Simulation summary

Si6 Ta1 Ti1 W1 (Fmm2) by PET-MAD-S 1.6 (machine-learned potential) -> heat of formation -0.36 eV atom⁻¹
Al6 As1 P2 Sb3 (P3m1) by PET-OMat-S (machine-learned potential) -> bulk elastic modulus 59 GPa
As4 Be1 Cd1 Ge2 (I-4), uniaxial [001] strain of -2% by r2SCAN -> lowest zone-center optical phonon frequency (negative if imaginary) 70.06 cm⁻¹
Al1 Au1 (P6/mmm) by LDA -> calculated E$_{gap}$ 0.00 eV; vs observed: Al1 Au1 (phase not stated): band gap 0 eV (metallic, no gap)
Al3 As3 Ga1 Sb1 (P3m1), +1.2% (0001) biaxial strain by B1WC -> calculated E$_{gap}$ 0.91 eV
Ba1 Si1 Zn3 (I4mm) by MS0 -> heat of formation -0.20 eV atom⁻¹
SrCu2Te2 (I4/mmm), +1.2% uniaxial strain along [100] by PET-MAD-S 1.6+D3(BJ) (machine-learned potential) -> ΔE vs. the undeformed cell 1.047 meV per atom, σ$_{uniaxial}$ (tensile > 0) 1.162 GPa
Mo1 Pd4 (I4/m), +2% (001) biaxial strain by PBEsol -> lowest zone-center optical phonon frequency (negative if imaginary) 143.0 cm⁻¹
Mo6 Ta1 (R-3m), -1% (0001) biaxial strain by EAM (force field) -> ΔE vs. the undeformed cell 4.207 meV per atom, average in-plane normal stress (+ tensile, − compressive) -4.255 GPa
Au1 Pt1 Ru1 V1 (Pmmm) by PBEsol -> lowest zone-center optical phonon frequency (negative if imaginary) 28.02 cm⁻¹
Cd3 Se2 Te1 (Pmm2) by GW (G₀W₀@PBEsol) -> calculated lowest direct band-gap energy E$_{dir}$ 0.977 eV
Ta3 Zr5 (P4/mmm), cell parameters taken from Ta$_{3}$Nb$_{5}$ by r2SCAN -> calculated E$_{gap}$ 0.00 eV
LiCa2PSe (P4/mmm), -4.5% biaxial strain in the (001) plane by PBEsol -> lowest zone-center optical phonon frequency (negative if imaginary) -84.84 cm⁻¹
In1 Nb5 (P4/mmm), +1.2% (001) biaxial strain by PET-OMat-S (machine-learned potential) -> ΔE vs. the undeformed cell 3.540 meV per atom, average in-plane normal stress (+ tensile, − compressive) 2.455 GPa
Sr8Co3Ru (Pm-3m) by PBEsol -> atomic volume 31.0 Å³ per atom
Au1 In1 N2 Ti4 (P-6m2) by PBEsol -> DOS within ~0.2 eV of E$_{F}$ 0.551 states/eV per atom, G$_{H}$ 89.62 GPa, Hill-averaged Young's modulus 228.7 GPa, elastic stiffness constant C$_{11}$ 284.9 GPa, elastic stiffness constant C$_{12}$ 97.50 GPa, elastic stiffness constant C$_{13}$ 116.9 GPa
Cd1 Mg2 S4 Zn1 (R3m) by LDA -> heat of formation -1.09 eV atom⁻¹
Al1 Au1 Se1 Te1 (I2$_{1}$2$_{1}$2$_{1}$) by r2SCAN -> density 6.546 g/cm^3, nearest-neighbor distance averaged over all atoms 2.527 Å, a 6.093 Å, b-axis length 6.218 Å, c-axis lattice parameter 11.53 Å, avg. NN distance at the Au site (4 neighbors) 2.713 Å
O6 Pb3 Sn1 (R-3), pressurized to 3 GPa by PBEsol -> lowest zone-center optical phonon frequency (negative if imaginary) 63.82 cm⁻¹
La2O3 (Pbcn) by PBEsol -> heat of formation -3.41 eV atom⁻¹; vs observed: La2O3 (A-type hexagonal, P-3m1): formation enthalpy -3.7181 eV/atom
1T-HfSe2 (P-3m1) by r²SCAN+D3(BJ) -> atomic volume 25.1 Å³ per atom
Mg3 Te4 Zn1 (P-43m), +4.5% (111) biaxial strain by HSE06 -> calculated lowest direct band-gap energy E$_{dir}$ 2.260 eV
Al6 P1 Sb5 (P3m1) by TASK -> hole effective mass (harmonic mean over directions) 0.302 mₑ
In3Al3NP5 (P3m1) by GFN1-xTB (tight binding) -> bulk elastic modulus 70 GPa
In2 N5 Sc2 Y1 (Cm), +4.5% (001) biaxial strain by r2SCAN -> a 11.37 Å, b-axis length 3.440 Å, c-axis lattice parameter 8.017 Å, density 5.983 g/cm^3, nearest-neighbor distance averaged over all atoms 2.229 Å, minimum first-shell coordination distance d$_{min}$ of Sc 2.168 Å
Cd4 S3 Se1 (I4/mmm), uniaxial [100] strain of -2% by r2SCAN -> c-axis lattice parameter 11.08 Å, density 6.239 g/cm^3, nearest-neighbor distance averaged over all atoms 2.701 Å, minimum first-shell coordination distance d$_{min}$ of Cd 2.696 Å, maximum first-shell Cd–neighbour separation r$_{max}$ 2.845 Å, mean lateral strain ε$_{lat}$ 0.603 %
InSn (P4/mmm) by MACE-MPA-0 (machine-learned potential) (remark: doubtful: it relaxed to a cell whose proportions differ from the given one's by over 8%; without LO-TO splitting) -> highest phonon wavenumber at q = 0 (without LO–TO splitting) 101 cm⁻¹
C4 Cr4 N2 Nb1 Ta1 (Imm2) by RPA@r²SCAN -> heat of formation -0.31 eV atom⁻¹
zinc-blende InSb (F-43m), -1% uniaxial strain along [110] by PBEsol -> ΔE vs. the undeformed cell 0.539 meV per atom, σ$_{uniaxial}$ (tensile > 0) -0.536 GPa
Au1 Sb1 Sr2 (Fm-3m) by PBEsol+D3 -> heat of formation -0.95 eV atom⁻¹
Cd3 S1 Se2 Te1 Zn1 (Cm), +3% strain along the [010] axis, no transverse cell relaxation by Stillinger-Weber (force field) -> lowest zone-center optical phonon frequency (negative if imaginary) 66.48 cm⁻¹
Al1 C1 N1 Zr3 (P-3m1) by r2SCAN -> phonon-induced electrical resistivity parallel to the basal plane at 300 K 46.67 uOhm cm, phonon-limited resistivity along the c axis at 300 K 230.6 uOhm cm, total EPC strength λ 0.541, electron MFP at 300 K 4.835 nm